Simulation summary

At the GGA-PBE level, the point defect Sc(Mo) in WMoTe₄ in P6̄m2 (1 of 4 replaced) (remark: doubtful: it includes the strain energy of another functional's geometry) shows a substitution energy of -0.77 eV.
According to GGA-PBE, the (100) Ti₆CN₅ surface in C2/m (thickness t = 13.6 Å) has a D(E) averaged from about 0.2 eV below to about 0.2 eV above EF of 0.411 states/eV per atom.
According to GGA-PBEsol, the point defect Mg(In) (site 3 of 3) in In₃Ga₂AlSb₆ in P3m1 (1 of 9 replaced) has a substitution energy of 0.01 eV.
According to MACE-MPA-0+D3(BJ) (machine-learned potential), the point defect Pb(Ga) (next to 1 Ga and 3 S) in InGaSSe in P3m1 (1 of 8 replaced) has a substitution energy of 1.14 eV.